Computed values

gas-phase ion-pair formation e⁻ + SiH2(OEt)2 → SiH2(OEt)⁻ + OEt⁺ (rearranged) + e⁻; PBE0-D3(BJ)//ωB97X-D3(BJ) (remark: not checked against measurements); thermodynamic threshold (T = 0 K) 9.89 eV
gas-phase ion-pair formation e⁻ + CH2NHMe → NHMe⁺ (rearranged) + CH2⁻ + e⁻, parent molecule: methylaminomethyl radical; ωB97M-V//ωB97X-D3(BJ) (remark: not checked against measurements); thermodynamic threshold (T = 0 K) 9.56 eV
gas-phase dissociative electron attachment e⁻ + Nb(OEt) → Nb + OEt⁻; r²SCAN-D4//ωB97X-D3(BJ) (remark: not checked against measurements); thermodynamic threshold (T = 0 K) 2.56 eV
DEA reaction of an isolated Ga(NH₂) molecule yielding Ga⁻ and neutral NH₂; PBE0-D3(BJ)//ωB97X-D3(BJ) (remark: not checked against measurements; an atom's spin-orbit lowering may be too small); thermodynamic threshold (T = 0 K) 3.24 eV
gas-phase dissociative ionization e⁻ + HfPh(OMe)3 → Hf(OMe)3⁺ + Ph + 2 e⁻; ωB97M-V//ωB97X-D3(BJ) (remark: not checked against measurements); thermodynamic threshold (T = 0 K) 9.84 eV
gas-phase dissociative electron attachment e⁻ + Ge(OMe) → Ge⁻ + OCH3; B2GP-PLYP-D3(BJ)//ωB97X-D3(BJ) (remark: not checked against measurements); thermodynamic threshold (T = 0 K) 2.58 eV
electron-induced dipolar dissociation of gaseous CrO₂F into F⁻ and CrO₂⁺; PBE0-D3(BJ)//ωB97X-D3(BJ) (remark: not checked against measurements; the double hybrid and the other functionals disagree); thermodynamic threshold (T = 0 K) 11.41 eV
F⁺ fragment ion production via e⁻ + CrOF₄ → CrOF₃ + F⁺ + 2e⁻ in the gas phase; ωB97M-V//ωB97X-D3(BJ) (remark: not checked against measurements; the double hybrid and the other functionals disagree); thermodynamic threshold (T = 0 K) 18.79 eV